First-principles data

CdPb2S2Se (No. 1); r2SCAN meta-GGA; volume: 27 Å³ per atom
Sr3GeO(100) surface (No. 62), 14.2 Å thick; HSE06 hybrid DFT; ionization potential: 1.9 eV
ordered In0.125Ga0.625Al0.25N (No. 115), neutral Al self-interstitial, 32-atom supercell, referenced to the pure elements; DFT-LDA (remark: doubtful: it includes the strain energy of another functional's geometry); formation energy: 5.3 eV
Al4Cu2Fe(101) surface (No. 139), 3.8 Å thick; EAM (force field); surface energy: 1.3 J/m²
MoTi(010) surface (No. 59), 14.1 Å thick; r2SCAN meta-GGA; work function: 3.4 eV
MgSr4Ba5(101) surface (No. 123), 12.9 Å thick; r2SCAN meta-GGA; mean distance to the nearest neighbour: 4.112 Å; distance between the film's outermost nuclei: 13.21 Å; shortest distance between two atoms: 3.749 Å
Pt3PdCo2Si6 (Pmm2); SOGGA; volume: 13 Å³ per atom
GaCo4Y2Ge3 (No. 115), Si atom occupying a Ga lattice site, 1 of 4 replaced; GAM (remark: doubtful: it includes the strain energy of another functional's geometry); substitution energy: -0.9 eV
ScNaCs2H6 (No. 225); r2SCAN meta-GGA; mean electron effective mass: 0.97 electron masses
Y2CF2, (11-20) film, ≈7-Å-thick layer with the outermost Y substituted by Sc, indices in the ordered crystal's lattice basis; HSE06 hybrid DFT; ionization potential: 4.2 eV
Ga4PdRh3Y2 (No. 21); optB88-vdW; density of states within about 0.4 eV of the Fermi level: 0.573 states/eV per atom
ZnCoRhTa (No. 119), neutral Co on the Rh site, 32-atom supercell, referenced to the pure elements; MACE-MPA-0 (machine-learned potential); formation energy: 0.7 eV